First-principles data

| compound | space group | system | theory | result |
|---|---|---|---|---|
| beta-HfSrS₃ | - | gap: G0W0, wavelength: 248, thickness: 500 | r2SCAN+rVV10 with independent particles and G0W0's gap, at long wavelengths | index of refraction n(λ → ∞) at the independent-particle level 2.59; long-wavelength birefringence in the independent-particle approximation 0.040 |
| Cu₃Li₄ | P6/mmm | - | r²SCAN | mass density 3.66 g cm⁻³; energy above the convex hull of competing phases 15 meV per atom; cohesive energy (E_coh) 2.58 eV/atom; Fermi-level density of states 0.32 per eV per atom |
| Mn₂PbTlSeBr₅ | Amm2 | - | r2SCAN+U+rVV10 | B_0 31 GPa |
| orthorhombic InAgS₂ | - | temperature: 600, bands: hse06, doping: 19 | r2SCAN's bands fitted to HSE06's (with spin-orbit coupling) | HSE06+SOC band gap of the bands used (negative for band overlap) 1.62 eV |
| Sn₂Rb₂S₃(110) surface | I2₁3 | - | r2SCAN+rVV10 | surface energy 0.30 J m⁻² |
| SnRu₄Zr₂Ge | R-3m | - | r²SCAN | G 110 GPa; elastic modulus 281 GPa |
| ZnAg₂GeTe₄ | I-4 | temperature: 300, bands: hse06, carriers: electrons, doping: 19 | AMSET without the carriers' screening of phonons (r2SCAN's bands fitted to HSE06's, with spin-orbit coupling) | μ_n at 300 K from AMSET 361 cm2/V·s; AMSET electron mobility along the second-best axis at 300 K 364 cm2/V·s; POP share of the total electron scattering rate at 300 K (pure crystal) 83 %; polar optical phonon scattering rate of electrons in the pure crystal at 300 K 14.2 per ps; AMSET carrier mobility at an n-type doping level of 10¹⁹ cm⁻³ and T = 300 K 199 cm2/V·s; n-type electrical conductivity from AMSET at a carrier density of 10¹⁹ cm⁻³ and T = 300 K 319 S/cm |
| NiMgP₂O₇ | Cc | - | r2SCAN+U, with HSE06's ε∞ | piezoelectric voltage coefficient g_33 along the direction of its maximum 120.4 mV m/N |